Simulation summary

C4H5GdN2O7S (space group P2_1/c) / r²SCAN+rVV10 / layer electron affinity 0.21 eV / layer net moment 7 μB per formula unit / layer thickness between outermost nuclei 12.50 Å / layer spacing in the crystal 10.57 Å / shortest contact between layers 2.17 Å
polar orthorhombic hafnium(IV) oxide (space group Pca2_1), magnesium–zirconium complex (Mg_Hf–Zr_Hf) / PBE0 / binding energy (positive if they attract) (Mg_Hf(-2) + Zr_Hf(0) → Mg_Hf–Zr_Hf(-2)) 0.04 eV
AgGaSe4Zn2 (space group I-42m), fluorine-for-selenium substitution (F_Se), at the chemical potential limit most favorable to the defect / r²SCAN with HSE06 band edges / formation energy with Fermi level at valence band top (charge +1) 0.52 eV / formation energy with Fermi level at valence band top (charge 0) 2.27 eV / formation energy with Fermi level at valence band top (charge -1) 3.32 eV
zincite (zinc monoxide), silicon–vacancy complex (Si_Zn–v_Zn) / r2SCAN / binding energy (positive if they attract) (Si_Zn(+2) + v_Zn(0) → Si_Zn–v_Zn(+2)) 0.82 eV / binding energy (positive if they attract) (Si_Zn(+2) + v_Zn(-1) → Si_Zn–v_Zn(+1)) 1.48 eV / binding energy (positive if they attract) (Si_Zn(+2) + v_Zn(-2) → Si_Zn–v_Zn(0)) 2.07 eV
beta-gallium sesquioxide (space group C2/m), germanium–silicon complex (Ge_Ga–Si_Ga) / PBE0 / binding energy (positive if they attract) (Ge_Ga(+1) + Si_Ga(+1) → Ge_Ga–Si_Ga(+2)) -0.36 eV
BeBrF (space group P2_1/c) / HSE06 / computed layer band gap 7.18 eV
Li2ZnSiO4 (space group P21/c), (021) surface, ending in 2 Li over 2 O, from the bulk band edges / r2SCAN / electron affinity 1.87 eV
AcFS (space group P4/nmm), fluorine-on-sulfur antisite defect (F_S), at the chemical potential limit most favorable to the defect / r²SCAN with HSE06 band edges / formation energy with Fermi level at valence band top (charge +1) -2.39 eV / formation energy with Fermi level at valence band top (charge 0) 0.51 eV
ErNaSe2 (space group R-3m), (0001) facet, outermost layer half a plane of Na, subsurface Se, from the bulk band edges / HSE06 (remark: 4f levels left out) / electron affinity 0.81 eV
In7GaO12 (space group C2/c), neutral In vacancy, site 4e at 0 0.22 0.25, In-rich / r2SCAN / formation energy 8.33 eV
chalcopyrite In0.5Al0.5As, missing arsenic atom (v_As) / r²SCAN+rVV10 with HSE06 band edges (remark: further charges may be stable) / zero phonon line (hole capture at charge -1) 1.15 eV / relaxation energy (hole capture at charge -1) 0.49 eV / mean phonon energy (hole capture at charge -1) 16 meV / classical barrier to nonradiative capture (hole capture at charge -1) 0.22 eV / emission peak if radiative (hole capture at charge -1) 0.65 eV / emission width at 300 K (hole capture at charge -1) 0.38 eV
BiSbTe3 (space group R3m), bismuth interstitial (Bi_i) / r²SCAN+rVV10 with HSE06 band edges (remark: further charges may be stable) / transition level above valence band (+3/+2) 0.63 eV / transition level below conduction band (+3/+2) 0.01 eV / transition level above valence band (+2/+1) 0.64 eV / transition level below conduction band (+2/+1) 0.00 eV / transition level above valence band (+1/0) 0.64 eV / transition level below conduction band (+1/0) 0.00 eV